DFT results

Q: What does r2SCAN give for interstitial He in Sr2InRuO6 (C2/m)?
A: The binding energy E$_b$ of one inserted He atom is -1.37 eV, the effective volume of one added helium atom is 3.6 Å^3 and the Δμ$_{tot}$ of the cell upon incorporation of a single He atom is 0.00 Bohr magnetons.

Task: estimate the r2SCAN result for interstitial He in Rh2SnAs (P21/c).
Answer: binding energy E$_b$ of one inserted He atom -2.47 eV, effective volume of one added helium atom 6.5 Å^3 and Δμ$_{tot}$ of the cell upon incorporation of a single He atom 0.00 Bohr magnetons

Q: What does r2SCAN give for the helium interstitial in MgHf$_3$N (magnesium hafnium nitride) (Cmcm)?
A: The binding energy E$_b$ of one inserted He atom is -2.42 eV, the effective volume of one added helium atom is 5.2 Å^3 and the Δμ$_{tot}$ of the cell upon incorporation of a single He atom is 0.00 Bohr magnetons.

Q: What does r2SCAN give for the helium interstitial in La$_2$MgCrO$_6$ (lanthanum magnesium chromium oxide) (P$\bar{1}$) (remark: in a cell of 20 atoms)?
A: The binding energy E$_b$ of one inserted He atom is -1.99 eV and the effective volume of one added helium atom is 6.6 Å^3.

Q: What does r2SCAN give for the helium interstitial in Ti$_2$CBi (P6$_3$/mmc)?
A: The binding energy E$_b$ of one inserted He atom is -3.14 eV, the effective volume of one added helium atom is 11.6 Å^3 and the Δμ$_{tot}$ of the cell upon incorporation of a single He atom is 0.54 Bohr magnetons.

Q: What does r2SCAN+rVV10 give for the helium interstitial in Cu$_3$AsTe$_4$ (I$\bar{4}$2m)?
A: The binding energy E$_b$ of one inserted He atom is -0.63 eV, the effective volume of one added helium atom is 4.8 Å^3 and the Δμ$_{tot}$ of the cell upon incorporation of a single He atom is 0.00 Bohr magnetons.

Q: What does r2SCAN give for the helium interstitial in Nb-Rh compound Nb$_{13}$Rh$_3$ (Amm2) (remark: in a cell of 16 atoms)?
A: The binding energy E$_b$ of one inserted He atom is -3.55 eV and the effective volume of one added helium atom is 6.6 Å^3.

Task: estimate the r2SCAN result for the helium interstitial in Ti$_2$InN (titanium indium nitride) (P6$_3$/mmc) (remark: in a cell of 24 atoms).
Answer: binding energy E$_b$ of one inserted He atom -3.36 eV and effective volume of one added helium atom 7.5 Å^3

Task: estimate the r2SCAN result for the helium interstitial in L12 Ga$_3$Sc (remark: in a cell of 16 atoms, sensitive to the k-mesh).
Answer: binding energy E$_b$ of one inserted He atom -2.45 eV

Q: What does r2SCAN give for the helium interstitial in Zr$_2$TiC$_2$ (zirconium titanium carbide) (C2/m)?
A: The binding energy E$_b$ of one inserted He atom is -2.07 eV, the effective volume of one added helium atom is 4.4 Å^3 and the Δμ$_{tot}$ of the cell upon incorporation of a single He atom is 0.07 Bohr magnetons.

Task: estimate the r2SCAN result for the helium interstitial in Mg-Nb-Rh compound Mg$_5$NbRh$_6$ (Cmmm) (remark: in a cell of 24 atoms).
Answer: binding energy E$_b$ of one inserted He atom -3.38 eV and effective volume of one added helium atom 9.6 Å^3

Task: estimate the r2SCAN result for interstitial He in Pt2Si (I4/mmm).
Answer: binding energy E$_b$ of one inserted He atom -1.97 eV, effective volume of one added helium atom 3.2 Å^3 and Δμ$_{tot}$ of the cell upon incorporation of a single He atom 0.00 Bohr magnetons